First-principles data

Calculations on the Mn4FePtNi4(110) surface (P4/m, #83) (9.4 Å film) with GGA-PBEsol yield a net moment of 2.15 μB per atom.

With LDA (VWN), we obtain for the NbPtAu(001) surface (Cmcm, #63) (11.6 Å film) a density of states within about 0.2 eV of the Fermi level of 0.893 states/eV per atom.

Calculations on Cr12Pd3Rh (Fm-3, #202) with MS1 yield an energy of formation of 0.37 eV per atom.

Calculations on the Nb5Ir4Rh(101) surface (P4/mmm, #123) (11.2 Å film) with r²SCAN yield a theoretical band gap of 0.00 eV.